PBE run on CaMg4Zr in P-6m2, no. 187 finished: density = 2.534 g/cm³, mean distance to the nearest neighbour = 3.020 Å, lattice constant a = 6.023 Å, lattice constant c = 9.534 Å, mean distance from the Zr site to its 16 nearest neighbours = 3.513 Å
PBEsol run on AgSb2 in P21/c, no. 14 finished: density = 6.772 g/cm³, mean distance to the nearest neighbour = 2.722 Å, lattice constant a = 6.850 Å, lattice constant b = 5.913 Å, lattice constant c = 9.203 Å, β of the conventional cell = 112.4 °
PBEsol run on HfZrNb2O8 in Pmm2, no. 25 finished: density = 7.766 g/cm³, mean distance to the nearest neighbour = 2.148 Å, lattice constant a = 3.543 Å, lattice constant b = 4.986 Å, lattice constant c = 7.064 Å, mean distance from the Nb site to its 8 nearest neighbours = 2.150 Å
PBE run on cubic vacancy-ordered double perovskite rubidium hexaiodostannate, (001) biaxial strain, ε = -1.2% finished: density = 4.208 g/cm³, mean distance to the nearest neighbour = 3.179 Å, shortest distance from I to its first shell of neighbours = 2.897 Å, longest distance from I to its first shell of neighbours = 2.911 Å, strain normal to the (001) plane = 1.395 %
PBE run on YSc2GaN4 in R3m, no. 160 finished: density = 5.340 g/cm³, mean distance to the nearest neighbour = 2.257 Å, lattice constant a = 3.245 Å, lattice constant c = 31.15 Å, mean distance from the Ga site to its 6 nearest neighbours = 2.217 Å
PBE run on KLiTa2O6 in R3m, no. 160 finished: density = 6.481 g/cm³, mean distance to the nearest neighbour = 2.024 Å, lattice constant a = 5.634 Å, lattice constant c = 14.09 Å, mean distance from the K site to its 6 nearest neighbours = 2.791 Å
PBEsol run on LiH2OI in Cmcm, no. 63 finished: density = 3.419 g/cm³, mean distance to the nearest neighbour = 1.515 Å, lattice constant a = 8.662 Å, lattice constant b = 8.325 Å, lattice constant c = 8.182 Å, mean distance from the I site to its 2 nearest neighbours = 2.540 Å [experimental value: LiH2OI (phase not stated): density = 3.13 g/cm³]
PBE run on B4NPAs2 in R3m, no. 160 finished: density = 4.301 g/cm³, mean distance to the nearest neighbour = 1.868 Å, lattice constant a = 3.201 Å, lattice constant c = 31.08 Å, mean distance from the B site to its first shell of neighbours = 1.943 Å
PBEsol run on B1 lithium chloride finished: density = 2.172 g/cm³, mean distance to the nearest neighbour = 2.530 Å, lattice constant a = 5.061 Å, mean distance from the Li site to its 6 nearest neighbours = 2.530 Å [experimental value: density = 2.068 g/cm³ (single crystal, 295 K), a = 5.15 Å (rock salt)]
PBEsol run on PtPdVSi in Pmc21 finished: density = 11.22 g/cm³, mean distance to the nearest neighbour = 2.525 Å, lattice constant a = 4.409 Å, lattice constant b = 5.390 Å, lattice constant c = 4.738 Å, mean distance from the V site to its 8 nearest neighbours = 2.643 Å
PBEsol run on TaMo2CN2 in P-6m2, no. 187 finished: density = 11.16 g/cm³, mean distance to the nearest neighbour = 2.182 Å, lattice constant a = 2.896 Å, lattice constant c = 8.460 Å, mean distance from the Mo site to its 6 nearest neighbours = 2.180 Å
PBEsol run on MgTiH3 in Cmcm, no. 63 finished: density = 2.826 g/cm³, mean distance to the nearest neighbour = 1.875 Å, lattice constant a = 3.024 Å, lattice constant b = 11.98 Å, lattice constant c = 4.880 Å, mean distance from the Ti site to its 7 nearest neighbours = 1.889 Å